First-principles data

| formula | symmetry | case | functional | remark | result |
|---|---|---|---|---|---|
| cubic titanium carbide | - | sulfur incorporated on the titanium sublattice (STi) | PBEsol | not checked against measurements | ΔE^f (hydrostatic, ΔV/V0 = -1.5%) 47 meV; ΔE^f (hydrostatic, ΔV/V0 = +1.5%) -53 meV; formation energy shift under -2% in-plane biaxial strain on (001) 87 meV; formation energy shift under +2% in-plane biaxial strain on (001) -118 meV; ΔE^f (σ ∥ [100], ε = -1%) 20 meV; ΔE^f (σ ∥ [100], ε = +1%) -22 meV |
| zinc-blende SiGe | F-43m | interstitial W, an ordered alloy, in its lowest form at each charge | HSE06 | not checked against measurements | formation energy change ΔE_form of the defect in charge state 0 for a -1.5% hydrostatic change in cell volume 37 meV; formation energy change ΔE_form of the defect in charge state 0 for a +1.5% hydrostatic change in cell volume -33 meV; change in defect formation energy at -2% biaxial strain in the (001) plane, most favorable orientation, charge state 0 69 meV; change in defect formation energy at +2% biaxial strain in the (001) plane, most favorable orientation, charge state 0 -51 meV; formation enthalpy change of the defect in charge state 0 with uniaxial loading along [110] to -1% strain, preferred orientation 12 meV; formation enthalpy change of the defect in charge state 0 with uniaxial loading along [110] to +1% strain, preferred orientation -16 meV |
| beta-Si3N4 | P63/m | C on N's site next to interstitial O, in its lowest form at each charge | HSE06 | not checked against measurements | E_f(strained) − E_f(unstrained) for q = +1 at EF = E_VBM, hydrostatic ΔV/V0 = -1.5% 310 meV; E_f(strained) − E_f(unstrained) for q = +1 at EF = E_VBM, hydrostatic ΔV/V0 = +1.5% -309 meV; formation energy at -2% (001) biaxial strain relative to the unstrained crystal, charge state +1, Fermi level at the valence band maximum 945 meV; formation energy at +2% (001) biaxial strain relative to the unstrained crystal, charge state +1, Fermi level at the valence band maximum -1014 meV; change in defect formation energy at -1% strain under uniaxial stress along [100] for charge state +1, most favorable orientation, Fermi level at the VBM 103 meV; change in defect formation energy at +1% strain under uniaxial stress along [100] for charge state +1, most favorable orientation, Fermi level at the VBM -182 meV |
| alpha-quartz silica | P3_221 | copper interstitial (Cu_{i}), most stable geometry for each charge state | HSE06 | not checked against measurements | E_f(strained) − E_f(unstrained) for q = +1 at EF = E_VBM, hydrostatic ΔV/V0 = -1.5% 28 meV; E_f(strained) − E_f(unstrained) for q = +1 at EF = E_VBM, hydrostatic ΔV/V0 = +1.5% -23 meV; formation energy at -2% (001) biaxial strain relative to the unstrained crystal, charge state +1, Fermi level at the valence band maximum 90 meV; formation energy at +2% (001) biaxial strain relative to the unstrained crystal, charge state +1, Fermi level at the valence band maximum -59 meV; change in defect formation energy at -1% strain under uniaxial stress along [100] for charge state +1, most favorable orientation, Fermi level at the VBM 6 meV; change in defect formation energy at +1% strain under uniaxial stress along [100] for charge state +1, most favorable orientation, Fermi level at the VBM -14 meV |
| bcc niobium | - | tin on a lattice site (SnNb) | PBEsol | this method makes the host too soft in shear; this method missed its lab check | ΔE^f (hydrostatic, ΔV/V0 = -1.5%) 48 meV; ΔE^f (hydrostatic, ΔV/V0 = +1.5%) -48 meV; formation energy shift under -2% in-plane biaxial strain on (110) 54 meV; formation energy shift under +2% in-plane biaxial strain on (110) 4 meV; ΔE^f (σ ∥ [100], ε = -1%) 9 meV; ΔE^f (σ ∥ [100], ε = +1%) -11 meV |
| zinc-blende gallium phosphide | F-43m | hydrogen–silicon complex (H_{i}–Si_{Ga}), most stable geometry for each charge state | HSE06 | not checked against measurements | formation energy change ΔE_form of the defect in charge state 0 for a -1.5% hydrostatic change in cell volume -20 meV; formation energy change ΔE_form of the defect in charge state 0 for a +1.5% hydrostatic change in cell volume 18 meV; change in defect formation energy at -2% biaxial strain in the (001) plane, most favorable orientation, charge state 0 -30 meV; change in defect formation energy at +2% biaxial strain in the (001) plane, most favorable orientation, charge state 0 28 meV; formation enthalpy change of the defect in charge state 0 with uniaxial loading along [110] to -1% strain, preferred orientation -17 meV; formation enthalpy change of the defect in charge state 0 with uniaxial loading along [110] to +1% strain, preferred orientation -2 meV |
| face-centered cubic platinum | - | iron on a lattice site (FePt) | PBEsol | this method missed its lab check | ΔE^f (hydrostatic, ΔV/V0 = -1.5%) -75 meV; ΔE^f (hydrostatic, ΔV/V0 = +1.5%) 67 meV; formation energy shift under -2% in-plane biaxial strain on (111) -60 meV; formation energy shift under +2% in-plane biaxial strain on (111) 93 meV; ΔE^f (σ ∥ [100], ε = -1%) -8 meV; ΔE^f (σ ∥ [100], ε = +1%) 8 meV |
| m-zirconia | - | bismuth incorporated on the zirconium sublattice (BiZr), most stable geometry for each charge state | HSE06 | not checked against measurements | E_f(strained) − E_f(unstrained) for q = +1 at EF = E_VBM, hydrostatic ΔV/V0 = -1.5% 40 meV; E_f(strained) − E_f(unstrained) for q = +1 at EF = E_VBM, hydrostatic ΔV/V0 = +1.5% -65 meV; formation energy at -2% (001) biaxial strain relative to the unstrained crystal, charge state +1, Fermi level at the valence band maximum -100 meV; formation energy at +2% (001) biaxial strain relative to the unstrained crystal, charge state +1, Fermi level at the valence band maximum -9 meV; change in defect formation energy at -1% strain under uniaxial stress along [100], charge state +1, Fermi level at the VBM -25 meV; change in defect formation energy at +1% strain under uniaxial stress along [100], charge state +1, Fermi level at the VBM 20 meV |
| diamond cubic silicon | Fd-3m | tin–nitrogen complex (SnSi–NSi), most stable geometry for each charge state | HSE06 | - | formation energy change ΔE_form of the defect in charge state 0 for a -1.5% hydrostatic change in cell volume -117 meV; formation energy change ΔE_form of the defect in charge state 0 for a +1.5% hydrostatic change in cell volume 106 meV; change in defect formation energy at -2% biaxial strain in the (001) plane, most favorable orientation, charge state 0 -240 meV; change in defect formation energy at +2% biaxial strain in the (001) plane, most favorable orientation, charge state 0 145 meV; formation enthalpy change of the defect in charge state 0 with uniaxial loading along [110] to -1% strain, preferred orientation -87 meV; formation enthalpy change of the defect in charge state 0 with uniaxial loading along [110] to +1% strain, preferred orientation -5 meV |
| monoclinic hafnium oxide | P2_1/c | oxygen–hafnium divacancy (VO–VHf), most stable geometry for each charge state | HSE06 | not checked against measurements | E_f(strained) − E_f(unstrained) for q = -2 at EF = E_VBM, hydrostatic ΔV/V0 = -1.5% 92 meV; E_f(strained) − E_f(unstrained) for q = -2 at EF = E_VBM, hydrostatic ΔV/V0 = +1.5% -78 meV; formation energy at -2% (001) biaxial strain relative to the unstrained crystal, charge state -2, Fermi level at the valence band maximum 239 meV; formation energy at +2% (001) biaxial strain relative to the unstrained crystal, charge state -2, Fermi level at the valence band maximum -313 meV; change in defect formation energy at -1% strain under uniaxial stress along [100], charge state -2, Fermi level at the VBM 92 meV; change in defect formation energy at +1% strain under uniaxial stress along [100], charge state -2, Fermi level at the VBM -103 meV |
| wurtzite BeO | P63mc | vacancy of Be next to a vacancy of O, in its lowest form at each charge | HSE06 | not checked against measurements | formation energy change ΔE_form of the defect in charge state 0 for a -1.5% hydrostatic change in cell volume 106 meV; formation energy change ΔE_form of the defect in charge state 0 for a +1.5% hydrostatic change in cell volume -115 meV; formation energy at -2% (001) biaxial strain relative to the unstrained crystal, q = 0 190 meV; formation energy at +2% (001) biaxial strain relative to the unstrained crystal, q = 0 -306 meV; formation enthalpy change of the defect in charge state 0 with uniaxial loading along [100] to -1% strain, preferred orientation 29 meV; formation enthalpy change of the defect in charge state 0 with uniaxial loading along [100] to +1% strain, preferred orientation -77 meV |
| A-type lanthanum oxide | - | titanium incorporated on the lanthanum sublattice (TiLa), most stable geometry for each charge state | HSE06 | the supercell may bias an open shell's anisotropy; not checked against measurements | E_f(strained) − E_f(unstrained) for q = +2 at EF = E_VBM, hydrostatic ΔV/V0 = -1.5% 22 meV; E_f(strained) − E_f(unstrained) for q = +2 at EF = E_VBM, hydrostatic ΔV/V0 = +1.5% -38 meV; formation energy at -2% (001) biaxial strain relative to the unstrained crystal, charge state +2, Fermi level at the valence band maximum -236 meV; formation energy at +2% (001) biaxial strain relative to the unstrained crystal, charge state +2, Fermi level at the valence band maximum 314 meV; change in defect formation energy at -1% strain under uniaxial stress along [100] for charge state +2, most favorable orientation, Fermi level at the VBM 30 meV; change in defect formation energy at +1% strain under uniaxial stress along [100] for charge state +2, most favorable orientation, Fermi level at the VBM 18 meV |
| rock-salt tantalum carbide | Fm-3m | nitrogen incorporated on the carbon sublattice (NC) | PBEsol | not checked against measurements | ΔE^f (hydrostatic, ΔV/V0 = -1.5%) -21 meV; ΔE^f (hydrostatic, ΔV/V0 = +1.5%) 18 meV; formation energy shift under -2% in-plane biaxial strain on (001) -57 meV; formation energy shift under +2% in-plane biaxial strain on (001) 29 meV; ΔE^f (σ ∥ [100], ε = -1%) -9 meV; ΔE^f (σ ∥ [100], ε = +1%) 8 meV |
| rock-salt magnesium oxide | - | vacancy–boron complex (VO–BMg), most stable geometry for each charge state | HSE06 | the supercell may bias an open shell's anisotropy; not checked against measurements | E_f(strained) − E_f(unstrained) for q = +2 at EF = E_VBM, hydrostatic ΔV/V0 = -1.5% 87 meV; E_f(strained) − E_f(unstrained) for q = +2 at EF = E_VBM, hydrostatic ΔV/V0 = +1.5% -96 meV; change in defect formation energy at -2% biaxial strain in the (001) plane, most favorable orientation, charge state +2, Fermi level at the VBM 171 meV; change in defect formation energy at +2% biaxial strain in the (001) plane, most favorable orientation, charge state +2, Fermi level at the VBM -225 meV; change in defect formation energy at -1% strain under uniaxial stress along [110] for charge state +2, most favorable orientation, Fermi level at the VBM 69 meV; change in defect formation energy at +1% strain under uniaxial stress along [110] for charge state +2, most favorable orientation, Fermi level at the VBM 8 meV |
| 4H-silicon carbide | - | nickel interstitial (Ni_{i}), most stable geometry for each charge state | HSE06 | not checked against measurements | E_f(strained) − E_f(unstrained) for q = +1 at EF = E_VBM, hydrostatic ΔV/V0 = -1.5% 209 meV; E_f(strained) − E_f(unstrained) for q = +1 at EF = E_VBM, hydrostatic ΔV/V0 = +1.5% -201 meV; formation energy at -2% (001) biaxial strain relative to the unstrained crystal, charge state +1, Fermi level at the valence band maximum 590 meV; formation energy at +2% (001) biaxial strain relative to the unstrained crystal, charge state +1, Fermi level at the valence band maximum -392 meV; change in defect formation energy at -1% strain under uniaxial stress along [100] for charge state +1, most favorable orientation, Fermi level at the VBM 155 meV; change in defect formation energy at +1% strain under uniaxial stress along [100] for charge state +1, most favorable orientation, Fermi level at the VBM -67 meV |
| alpha-titanium | P6_3/mmc | hafnium on a lattice site (HfTi) | PBEsol | this method missed its lab check | ΔE^f (hydrostatic, ΔV/V0 = -1.5%) 58 meV; ΔE^f (hydrostatic, ΔV/V0 = +1.5%) -56 meV; formation energy shift under -2% in-plane biaxial strain on (001) 96 meV; formation energy shift under +2% in-plane biaxial strain on (001) -92 meV; ΔE^f (σ ∥ [100], ε = -1%) 13 meV; ΔE^f (σ ∥ [100], ε = +1%) -14 meV |
| L12 scandium trialuminide | Pm-3m | gallium incorporated on the aluminum sublattice (GaAl) | PBEsol | not checked against measurements | ΔE^f (hydrostatic, ΔV/V0 = -1.5%) -9 meV; ΔE^f (hydrostatic, ΔV/V0 = +1.5%) 8 meV; change in defect formation energy at -2% biaxial strain in the (001) plane, most favorable orientation -22 meV; change in defect formation energy at +2% biaxial strain in the (001) plane, most favorable orientation 12 meV; E_form(ε = -1%) − E_form(ε = 0), uniaxial σ ∥ [100], lowest-energy orientation -5 meV; E_form(ε = +1%) − E_form(ε = 0), uniaxial σ ∥ [100], lowest-energy orientation 2 meV |
| C | Fd-3m | O on C's site next to O on C's site, in its lowest form at each charge | HSE06 | the spin is unsure | formation energy change ΔE_form of the defect in charge state 0 for a -1.5% hydrostatic change in cell volume 263 meV; formation energy change ΔE_form of the defect in charge state 0 for a +1.5% hydrostatic change in cell volume -262 meV; change in defect formation energy at -2% biaxial strain in the (001) plane, most favorable orientation, charge state 0 45 meV; change in defect formation energy at +2% biaxial strain in the (001) plane, most favorable orientation, charge state 0 -912 meV; formation enthalpy change of the defect in charge state 0 with uniaxial loading along [110] to -1% strain, preferred orientation -133 meV; formation enthalpy change of the defect in charge state 0 with uniaxial loading along [110] to +1% strain, preferred orientation -284 meV |
| tungsten (W) | Im-3m | silver on a lattice site (AgW) | PBEsol | this method missed its lab check | ΔE^f (hydrostatic, ΔV/V0 = -1.5%) 24 meV; ΔE^f (hydrostatic, ΔV/V0 = +1.5%) -29 meV; formation energy shift under -2% in-plane biaxial strain on (110) 18 meV; formation energy shift under +2% in-plane biaxial strain on (110) -66 meV; ΔE^f (σ ∥ [100], ε = -1%) -3 meV; ΔE^f (σ ∥ [100], ε = +1%) -18 meV |
| α-alumina | R-3c | vacancy–carbon complex (VO–CO), most stable geometry for each charge state | HSE06 | the supercell may bias an open shell's anisotropy; not checked against measurements | E_f(strained) − E_f(unstrained) for q = +1 at EF = E_VBM, hydrostatic ΔV/V0 = -1.5% 186 meV; E_f(strained) − E_f(unstrained) for q = +1 at EF = E_VBM, hydrostatic ΔV/V0 = +1.5% -189 meV; formation energy at -2% (001) biaxial strain relative to the unstrained crystal, charge state +1, Fermi level at the valence band maximum 536 meV; formation energy at +2% (001) biaxial strain relative to the unstrained crystal, charge state +1, Fermi level at the valence band maximum -379 meV; change in defect formation energy at -1% strain under uniaxial stress along [100] for charge state +1, most favorable orientation, Fermi level at the VBM 66 meV; change in defect formation energy at +1% strain under uniaxial stress along [100] for charge state +1, most favorable orientation, Fermi level at the VBM -100 meV |
| ordered Hf0.5Zr0.5O2 | Pc | silver incorporated on the hafnium sublattice (AgHf), ordered phase of the alloy, minimum-energy defect configuration at each q | HSE06 | the supercell may bias an open shell's anisotropy; not checked against measurements | E_f(strained) − E_f(unstrained) for q = -2 at EF = E_VBM, hydrostatic ΔV/V0 = -1.5% 127 meV; E_f(strained) − E_f(unstrained) for q = -2 at EF = E_VBM, hydrostatic ΔV/V0 = +1.5% -124 meV; formation energy at -2% (001) biaxial strain relative to the unstrained crystal, charge state -2, Fermi level at the valence band maximum 69 meV; formation energy at +2% (001) biaxial strain relative to the unstrained crystal, charge state -2, Fermi level at the valence band maximum -121 meV; change in defect formation energy at -1% strain under uniaxial stress along [100], charge state -2, Fermi level at the VBM -11 meV; change in defect formation energy at +1% strain under uniaxial stress along [100], charge state -2, Fermi level at the VBM 5 meV |
| wurtzite aluminum nitride | P6_3mc | hydrogen–magnesium complex (H_{i}–Mg_{Al}), most stable geometry for each charge state | HSE06 | not checked against measurements | E_f(strained) − E_f(unstrained) for q = +1 at EF = E_VBM, hydrostatic ΔV/V0 = -1.5% 147 meV; E_f(strained) − E_f(unstrained) for q = +1 at EF = E_VBM, hydrostatic ΔV/V0 = +1.5% -147 meV; formation energy at -2% (001) biaxial strain relative to the unstrained crystal, charge state +1, Fermi level at the valence band maximum 202 meV; formation energy at +2% (001) biaxial strain relative to the unstrained crystal, charge state +1, Fermi level at the valence band maximum -215 meV; change in defect formation energy at -1% strain under uniaxial stress along [100] for charge state +1, most favorable orientation, Fermi level at the VBM 18 meV; change in defect formation energy at +1% strain under uniaxial stress along [100] for charge state +1, most favorable orientation, Fermi level at the VBM -61 meV |
| α-cobalt | - | tin on a lattice site (SnCo) | RPBE | this method missed its lab check | ΔE^f (hydrostatic, ΔV/V0 = -1.5%) 165 meV; ΔE^f (hydrostatic, ΔV/V0 = +1.5%) -161 meV; formation energy shift under -2% in-plane biaxial strain on (001) 300 meV; formation energy shift under +2% in-plane biaxial strain on (001) -301 meV; ΔE^f (σ ∥ [100], ε = -1%) 41 meV; ΔE^f (σ ∥ [100], ε = +1%) -43 meV |
| disilicon dinitride oxide (Si2N2O) | Cmc2_1 | carbon incorporated on the nitrogen sublattice (CN), most stable geometry for each charge state | HSE06 | not checked against measurements | E_f(strained) − E_f(unstrained) for q = -1 at EF = E_VBM, hydrostatic ΔV/V0 = -1.5% 95 meV; E_f(strained) − E_f(unstrained) for q = -1 at EF = E_VBM, hydrostatic ΔV/V0 = +1.5% -94 meV; formation energy at -2% (001) biaxial strain relative to the unstrained crystal, charge state -1, Fermi level at the valence band maximum 198 meV; formation energy at +2% (001) biaxial strain relative to the unstrained crystal, charge state -1, Fermi level at the valence band maximum -185 meV; change in defect formation energy at -1% strain under uniaxial stress along [100], charge state -1, Fermi level at the VBM 30 meV; change in defect formation energy at +1% strain under uniaxial stress along [100], charge state -1, Fermi level at the VBM -35 meV |
| body-centered cubic molybdenum | - | titanium on a lattice site (TiMo) | PBEsol | this method missed its lab check | ΔE^f (hydrostatic, ΔV/V0 = -1.5%) -11 meV; ΔE^f (hydrostatic, ΔV/V0 = +1.5%) 6 meV; formation energy shift under -2% in-plane biaxial strain on (110) -24 meV; formation energy shift under +2% in-plane biaxial strain on (110) 4 meV; ΔE^f (σ ∥ [100], ε = -1%) -2 meV; ΔE^f (σ ∥ [100], ε = +1%) 3 meV |
| β-Ga2O3 | C2/m | Na on Ga's site, in its lowest form at each charge | HSE06 | not checked against measurements | E_f(strained) − E_f(unstrained) for q = -2 at EF = E_VBM, hydrostatic ΔV/V0 = -1.5% 160 meV; E_f(strained) − E_f(unstrained) for q = -2 at EF = E_VBM, hydrostatic ΔV/V0 = +1.5% -165 meV; formation energy at -2% (001) biaxial strain relative to the unstrained crystal, charge state -2, Fermi level at the valence band maximum 274 meV; formation energy at +2% (001) biaxial strain relative to the unstrained crystal, charge state -2, Fermi level at the valence band maximum -552 meV; change in defect formation energy at -1% strain under uniaxial stress along [100], charge state -2, Fermi level at the VBM 28 meV; change in defect formation energy at +1% strain under uniaxial stress along [100], charge state -2, Fermi level at the VBM -36 meV |
| IGZO (InGaZnO4) | P2/m | aluminum incorporated on the zinc sublattice (AlZn), ordered cation sublattice, most stable configuration taken separately for each charge state | HSE06 | not checked against measurements | E_f(strained) − E_f(unstrained) for q = +1 at EF = E_VBM, hydrostatic ΔV/V0 = -1.5% -49 meV; E_f(strained) − E_f(unstrained) for q = +1 at EF = E_VBM, hydrostatic ΔV/V0 = +1.5% 44 meV; formation energy at -2% (001) biaxial strain relative to the unstrained crystal, charge state +1, Fermi level at the valence band maximum -287 meV; formation energy at +2% (001) biaxial strain relative to the unstrained crystal, charge state +1, Fermi level at the valence band maximum 205 meV; change in defect formation energy at -1% strain under uniaxial stress along [100], charge state +1, Fermi level at the VBM -41 meV; change in defect formation energy at +1% strain under uniaxial stress along [100], charge state +1, Fermi level at the VBM 38 meV |
| rutile tin dioxide | - | silver incorporated on the tin sublattice (AgSn), most stable geometry for each charge state | HSE06 | the supercell may bias an open shell's anisotropy; not checked against measurements | E_f(strained) − E_f(unstrained) for q = -1 at EF = E_VBM, hydrostatic ΔV/V0 = -1.5% 71 meV; E_f(strained) − E_f(unstrained) for q = -1 at EF = E_VBM, hydrostatic ΔV/V0 = +1.5% -73 meV; formation energy at -2% (001) biaxial strain relative to the unstrained crystal, charge state -1, Fermi level at the valence band maximum 108 meV; formation energy at +2% (001) biaxial strain relative to the unstrained crystal, charge state -1, Fermi level at the valence band maximum -99 meV; change in defect formation energy at -1% strain under uniaxial stress along [100], charge state -1, Fermi level at the VBM 12 meV; change in defect formation energy at +1% strain under uniaxial stress along [100], charge state -1, Fermi level at the VBM -10 meV |
| C54-titanium disilicide | - | tungsten incorporated on the titanium sublattice (WTi) | PBEsol | not checked against measurements | ΔE^f (hydrostatic, ΔV/V0 = -1.5%) -37 meV; ΔE^f (hydrostatic, ΔV/V0 = +1.5%) 39 meV; formation energy shift under -2% in-plane biaxial strain on (001) -81 meV; formation energy shift under +2% in-plane biaxial strain on (001) 77 meV; ΔE^f (σ ∥ [100], ε = -1%) -16 meV; ΔE^f (σ ∥ [100], ε = +1%) 16 meV |
| zinc-blende gallium arsenide | - | vacancy–copper complex (VAs–CuGa), most stable geometry for each charge state | HSE06 | - | E_f(strained) − E_f(unstrained) for q = +1 at EF = E_VBM, hydrostatic ΔV/V0 = -1.5% 94 meV; E_f(strained) − E_f(unstrained) for q = +1 at EF = E_VBM, hydrostatic ΔV/V0 = +1.5% -100 meV; change in defect formation energy at -2% biaxial strain in the (001) plane, most favorable orientation, charge state +1, Fermi level at the VBM 180 meV; change in defect formation energy at +2% biaxial strain in the (001) plane, most favorable orientation, charge state +1, Fermi level at the VBM -54 meV; change in defect formation energy at -1% strain under uniaxial stress along [110] for charge state +1, most favorable orientation, Fermi level at the VBM 71 meV; change in defect formation energy at +1% strain under uniaxial stress along [110] for charge state +1, most favorable orientation, Fermi level at the VBM -26 meV |
| hexagonal close-packed ruthenium | - | antimony on a lattice site (SbRu) | PBEsol | this method missed its lab check | ΔE^f (hydrostatic, ΔV/V0 = -1.5%) 188 meV; ΔE^f (hydrostatic, ΔV/V0 = +1.5%) -185 meV; formation energy shift under -2% in-plane biaxial strain on (001) 273 meV; formation energy shift under +2% in-plane biaxial strain on (001) -277 meV; ΔE^f (σ ∥ [100], ε = -1%) 48 meV; ΔE^f (σ ∥ [100], ε = +1%) -51 meV |
| WC-type tantalum nitride | - | gold incorporated on the tantalum sublattice (AuTa) | PBEsol | not checked against measurements | ΔE^f (hydrostatic, ΔV/V0 = -1.5%) 111 meV; ΔE^f (hydrostatic, ΔV/V0 = +1.5%) -114 meV; formation energy shift under -2% in-plane biaxial strain on (001) 380 meV; formation energy shift under +2% in-plane biaxial strain on (001) -429 meV; ΔE^f (σ ∥ [100], ε = -1%) 79 meV; ΔE^f (σ ∥ [100], ε = +1%) -64 meV |